| Compound | Symmetry | Method | Result |
|---|---|---|---|
| cubic BaSr3O4 | No. 221 | r²SCAN | mean Bader basin volume V_Bader of Ba 23.0 Å^3; mean Bader basin volume V_Bader of Sr 17.7 Å^3; mean Bader basin volume V_Bader of O 17.6 Å^3 |
| tetragonal TiCu2Si2 | No. 139 | r²SCAN | unscreened Drude plasma energy 2.59 eV; smallest eigenvalue of the unscreened plasma frequency tensor 2.39 eV; lowest bulk plasmon energy 18.72 eV; solar absorptance of an opaque sample 44 %; daylight transmittance of a 10 nm film 22 %; width of the photon-energy range with hyperbolic dispersion 0.00 eV |
| monoclinic Na3ScAl2Se6 | No. 12 | r²SCAN | theoretical energy band gap 1.98 eV |
| cubic Tb3Rh4Ge13 | No. 223 | r²SCAN | Tb 5d orbital occupancy per atom 2.2; centroid of the occupied Tb 5d PDOS (E_F = 0) -3.55 eV; Rh 4d orbital occupancy per atom 8.3; centroid of the occupied Rh 4d PDOS (E_F = 0) -3.50 eV; Ge 4s orbital occupancy per atom 1.5; centroid of the occupied Ge 4s PDOS (E_F = 0) -8.55 eV |